DFT results

| Formula | Symmetry | System | Method | Remark | Result |
|---|---|---|---|---|---|
| clean AlN(10-10) surface | - | N atom (in C2H6N; bonded to H and 2 C, and to Al of the surface) of reacted Sn(NMe2)4 (split into C4H12N2Sn (on Al and N), C2H6N (on Al and N) and C2H6N (on Al)), coverage 0.59 per nm² | r²SCAN+rVV10 | other products may be lower | bond length N-H 1.03 Å; shortest bond length N-C 1.48 Å; longest bond length N-C 1.50 Å; bond length N-Al (to the surface) 2.02 Å; height above the adsorbate-free surface's top heavy atom 1.6 Å |
| H transfer from CH3CH2OH* to dmap*, giving Hdmap* and CH3CH2O*, on Cu(111) | - | Hdmap: 1-dimethylamino-2-propanol, dmap: 1-dimethylamino-2-propoxide | r²SCAN+rVV10//rev-vdW-DF2 | not checked against measurements | reaction energy (each species adsorbed separately) 0.29 eV |
| 4H-SiC | - | Cl–C complex (Cl_C–C_i), on the hexagonal site of C, net spin 1 μB at charge 0 and 0 μB at charge -1 | HISS | it has rearranged away from the named sites | mass-weighted displacement ΔQ between the charge states (0/-1) 0.87 amu^½ Å; largest displacement of an atom between the charge states (0/-1) 0.08 Å |
| [VOF5]²⁻, H⁺/[VF5(OH)]²⁻ couple in aqueous solution | - | - | ωB97M-V/SMD//B3LYP-D4 with no outer waters | this method missed its lab check; the method's mean absolute error on like measurements is 0.49 V | standard reduction potential vs SHE 1.10 V |
| (101)-oriented α-cristobalite SiO2 with 2.4 O–TMS and 2.4 OH surface groups per 100 Å² | - | band of the rock of CH3 bonded to Si (mixed with the antisymmetric Si-C stretch of CH3 bonded to Si; motion of the slab's own bonds; the 3rd highest in wavenumber of 3 such; 9 modes per cell), 1.6 nm² cell | rev-vdW-DF2 | such values missed their lab check in r2SCAN+rVV10; one of several forms of this termination; less sure, as it couples to atoms that were held | harmonic wavenumber (intensity-weighted mean) 666 cm-1 |
| the reaction SiBrCl* → SiCl* + Br* on Mo/Si-terminated tetragonal MoSi2(110) | - | - | optB88-vdW//rev-vdW-DF2 | not checked against measurements | reaction energy (each species adsorbed separately) -0.34 eV |
| tetragonal (P42/nmc) ZrO2 with Ca on 3.12% of the cation sites, compensating vacancies on 1.56% of the O sites and uncompensated vacancies on 3.12% of the O sites | - | stress-free, one quasi-random Zr31CaO61 cell | HSE06 on r²SCAN+rVV10 geometries | not checked against measurements | highest filled level relative to the polar Pca21 phase's (aligned at the anions) 0.72 eV; lowest empty level relative to the polar Pca21 phase's (aligned at the anions) 0.39 eV |
| amorphous form of In2O3 | - | O atom (bonded to 3 In; 3.24 Å from the defect) at an O vacancy (charge +2; the missing O was bonded to 4 In; nearest metals In at 2.5 Å, In at 2.5 Å, In at 2.5 Å, In at 2.7 Å and In at 3.5 Å) | HSE06 on r²SCAN geometries | such values missed their lab check; a learned potential made the glass | quadrupole coupling C_Q of ¹⁷O 5.57 MHz |
| Al2SbAs | P-4m2, no. 115 | Sn substitutional on As (SnAs), an ordered alloy, with the pure elements as reservoirs | r²SCAN+rVV10 with HSE06 band edges | not checked against measurements | formation energy with Fermi level in mid gap 2.08 eV; most stable charge with Fermi level in mid gap -1 e |
| clean GaAs(110) surface | - | surface Ga atom (bonded to 3 As, and to O of the adsorbate; 0.4 Å below the adsorbate-free surface's top heavy atom) beside intact adsorbed hexafluoroacetylacetone (enol), coverage 0.74 per nm² | r²SCAN+rVV10 | - | shortest bond length Ga-As 2.40 Å; longest bond length Ga-As 2.46 Å; bond length Ga-O (to the adsorbate) 1.88 Å |
| polar orthorhombic (Pca21) ZrO2 with Sc on 12.5% of the cation sites and Mo on 6.25% of the cation sites | - | stress-free, one quasi-random Zr26Sc4Mo2O64 cell | DFT-PBEsol | - | mean static permittivity (at fixed strain) 28.0; static permittivity along the long axis a (at fixed strain) 22.8; static permittivity along b (at fixed strain) 30.6; static permittivity along the polar axis c (at fixed strain) 30.6 |
| otherwise clean AlSb(110) | - | reaction CH3* + H* → CH4(g) (recombinative desorption) at two top atoms that face each other across a trough (Al-CH3 and Sb-H), 1.61 nm² cell | RPBE//r²SCAN+rVV10 | r2SCAN+rVV10 missed its lab check on barriers | activation barrier 1.09 eV; reverse barrier (from the adsorbed products) 1.90 eV |